Compound  Case  Theory  Remark  Quadrupole coupling C_Q of ¹⁷O [MHz]
amorphous InGaZnO4 of low density (5.24 g/cm³)  O atom (bonded to 2 In and 1 Ga; 3.99 Å from the defect) at interstitial H (charge -1; as H on metal; nearest metals In at 1.8 Å, Zn at 2.7 Å, Zn at 2.7 Å, Ga at 2.9 Å and Ga at 3.3 Å)  LAK on r²SCAN geometries  such values missed their lab check; a learned potential made the glass; usually not the lowest form at this charge  3.71